Calculations on Cs2Ge3O7 [P-421m] (gap: G0W0) with the Bethe-Salpeter equation (on r2SCAN's bands) yield a binding energy of the lowest singlet exciton by the Bethe-Salpeter equation of 0.852 eV, a height of the first bright exciton above the lowest singlet of 0.000 meV, a separation of the lowest singlet from the first that isn't dark of 0.000 meV, a total oscillator strength of the first bright exciton of 0.37 per nm³, a best-polarised oscillator strength of the first bright exciton of 0.6 per nm³ and a height of the lowest singlet exciton above the lowest triplet of 181.1 meV.
With the Bethe-Salpeter equation (on r2SCAN's bands), we obtain for HNZn [P213] a binding energy of the lowest singlet exciton by the Bethe-Salpeter equation of 0.274 eV, a height of the first bright exciton above the lowest singlet of 0.000 meV and a total oscillator strength of the first bright exciton of 1.50 per nm³.
Calculations on monoclinic fergusonite LuNbO4 (gap: G0W0) with the Bethe-Salpeter equation (on r2SCAN's bands) yield a binding energy of the lowest singlet exciton by the Bethe-Salpeter equation of 1.007 eV, a height of the first bright exciton above the lowest singlet of 480 meV, a total oscillator strength of the first bright exciton of 0.22 per nm³, a best-polarised oscillator strength of the first bright exciton of 0.7 per nm³ and a height of the lowest singlet exciton above the lowest triplet of 134.1 meV.
With the Bethe-Salpeter equation (on r2SCAN's bands), we obtain for AlO6Sb2Sc [R3] a binding energy of the lowest singlet exciton by the Bethe-Salpeter equation of 0.742 eV, a height of the first bright exciton above the lowest singlet of 0.000 meV, a separation of the lowest singlet from the first that isn't dark of 0.000 meV, a total oscillator strength of the first bright exciton of 4.65 per nm³, a best-polarised oscillator strength of the first bright exciton of 7.0 per nm³ and a height of the lowest singlet exciton above the lowest triplet of 585.1 meV.
Calculations on ClOSb [C2/m] with the Bethe-Salpeter equation (on r2SCAN's bands) yield a binding energy of the lowest singlet exciton by the Bethe-Salpeter equation of 0.364 eV, a height of the first bright exciton above the lowest singlet of 0.000 meV, a total oscillator strength of the first bright exciton of 1.18 per nm³ and a best-polarised oscillator strength of the first bright exciton of 3.5 per nm³.
With the Bethe-Salpeter equation (on r2SCAN's bands), we obtain for Br3K7O2 [I4/mmm] a binding energy of the lowest singlet exciton by the Bethe-Salpeter equation of 0.658 eV, a height of the first bright exciton above the lowest singlet of 0.000 meV, a total oscillator strength of the first bright exciton of 0.17 per nm³, a best-polarised oscillator strength of the first bright exciton of 0.3 per nm³ and a height of the lowest singlet exciton above the lowest triplet of 21.5 meV.
With the Bethe-Salpeter equation (on r2SCAN's bands), we obtain for Cl6CsHg2Sc [I-4m2] a binding energy of the lowest singlet exciton by the Bethe-Salpeter equation of 0.707 eV, a height of the first bright exciton above the lowest singlet of 0.000 meV, a total oscillator strength of the first bright exciton of 0.88 per nm³, a best-polarised oscillator strength of the first bright exciton of 2.6 per nm³ and a height of the lowest singlet exciton above the lowest triplet of 666.9 meV.
With the Bethe-Salpeter equation (on r2SCAN's bands), we obtain for Na3S3Sn [R-3] a binding energy of the lowest singlet exciton by the Bethe-Salpeter equation of 0.493 eV, a height of the first bright exciton above the lowest singlet of 0.000 meV, a total oscillator strength of the first bright exciton of 1.16 per nm³, a best-polarised oscillator strength of the first bright exciton of 3.5 per nm³ and a height of the lowest singlet exciton above the lowest triplet of 385.8 meV.
Calculations on Cl5K3Pd [Pnma] with the Bethe-Salpeter equation (on r2SCAN's bands) yield a binding energy of the lowest singlet exciton by the Bethe-Salpeter equation of 2.634 eV, a separation of the lowest singlet from the first that isn't dark of 1810 meV and a height of the lowest singlet exciton above the lowest triplet of 587.4 meV.
Calculations on Ar3Hg [P63/mmc] with the Bethe-Salpeter equation (on r2SCAN's bands) yield a binding energy of the lowest singlet exciton by the Bethe-Salpeter equation of 1.974 eV, a height of the first bright exciton above the lowest singlet of 0.000 meV, a total oscillator strength of the first bright exciton of 3.56 per nm³ and a height of the lowest singlet exciton above the lowest triplet of 725.0 meV.
With the Bethe-Salpeter equation (on r2SCAN's bands), we obtain for C4H4O2N4 [Fmmm] a binding energy of the lowest singlet exciton by the Bethe-Salpeter equation of 1.230 eV and a splitting between the lowest singlet and triplet excitons of 1232.2 meV.
With the Bethe-Salpeter equation (on r2SCAN's bands), we obtain for BaH3INa2 [I4mm] a binding energy of the lowest singlet exciton by the Bethe-Salpeter equation of 0.778 eV, a height of the first bright exciton above the lowest singlet of 0.000 meV, a total oscillator strength of the first bright exciton of 2.21 per nm³, a best-polarised oscillator strength of the first bright exciton of 3.3 per nm³ and a height of the lowest singlet exciton above the lowest triplet of 239.6 meV.
Calculations on Ba2NiO6Ti [R-3m] with the Bethe-Salpeter equation (on r2SCAN's bands) yield a binding energy of the lowest singlet exciton by the Bethe-Salpeter equation of 1.374 eV, a separation of the lowest singlet from the first that isn't dark of 546 meV and a height of the lowest singlet exciton above the lowest triplet of 404.4 meV.
With the Bethe-Salpeter equation (on r2SCAN's bands), we obtain for HNa3O [R-3m] a binding energy of the lowest singlet exciton by the Bethe-Salpeter equation of 1.003 eV and a height of the lowest singlet exciton above the lowest triplet of 154.4 meV.
With the Bethe-Salpeter equation (on r2SCAN's bands), we obtain for Cl5Cs2LiTl2 [I-4m2] a binding energy of the lowest singlet exciton by the Bethe-Salpeter equation of 0.819 eV, a total oscillator strength of the first bright exciton of 2.37 per nm³, a best-polarised oscillator strength of the first bright exciton of 3.6 per nm³ and a height of the lowest singlet exciton above the lowest triplet of 295.6 meV.
With the Bethe-Salpeter equation (on r2SCAN's bands), we obtain for Na2Ba3Te2F4 [I4/mmm] a binding energy of the lowest singlet exciton by the Bethe-Salpeter equation of 0.485 eV, a height of the first bright exciton above the lowest singlet of 137 meV, a total oscillator strength of the first bright exciton of 2.78 per nm³ and a height of the lowest singlet exciton above the lowest triplet of 69.3 meV.